First-principles data

| compound | space group | case | method | remark | result |
|---|---|---|---|---|---|
| tetragonal TaCo₂Ag | P4/mmm | - | vdW-DF-cx | - | average electron speed at the Fermi level 4.208 10⁵ m/s |
| In3Al | P-6m2 | - | LDA (VWN) | doubtful | average electron speed at the Fermi level 9.679 10⁵ m/s |
| cubic LiGa₃ | Pm3̄m | constrained to the LiAl₃ lattice | LDA | doubtful | average electron speed at the Fermi level 12.90 10⁵ m/s |
| rhombohedral LaZrBr₂ | R3m | - | PBE+D3(BJ) | - | average electron speed at the Fermi level 1.004 10⁵ m/s |
| tetragonal PtSe | P4₂/mmc | - | LDA | - | average electron speed at the Fermi level 2.252 10⁵ m/s |
| TiMoN2 | P-3m1 | - | GGA-PBE | - | average electron speed at the Fermi level 3.586 10⁵ m/s |
| hexagonal HgTe | P6₃/mmc | - | LDA | - | average electron speed at the Fermi level 3.707 10⁵ m/s |
| trigonal PbGaSnH | P3m1 | - | PW91 | - | average electron speed at the Fermi level 5.660 10⁵ m/s |
| cubic ordered Mo₀.₂₅W₀.₇₅ | Fm3̄m | - | GGA-PBEsol | doubtful | average electron speed at the Fermi level 5.408 10⁵ m/s |
| L11 NiCu | R-3m | at 3 GPa | GGA-PBE | - | average electron speed at the Fermi level 3.470 10⁵ m/s; maximum site-projected spin moment 0.156 μ_B |
| rock-salt CeO | - | (111) biaxial strain, ε = -1.5% | GGA-PBE | - | average electron speed at the Fermi level 1.308 10⁵ m/s |
| hexagonal ordered Zr₀.₅Ti₀.₅N | P6̄m2 | - | GGA-PBE | doubtful | average electron speed at the Fermi level 4.092 10⁵ m/s |